When a Hf dopant on a Cu site in SrCu2O3 (Cmmm, no. 65) (1 in 12) is calculated with GGA-PBEsol (remark: doubtful: two programs disagree under PBEsol), the energy of substitution is -6.04 eV.